Calculated properties

trigonal GaAlAsSb (P3m1), under an applied pressure of 1 GPa by DFT (PBEsol) → lowest optical phonon at the zone centre (negative if imaginary) 44.53 cm⁻¹
tetragonal NbRu by DFT (PBEsol) → lowest optical phonon at the zone centre (negative if imaginary) 138.0 cm⁻¹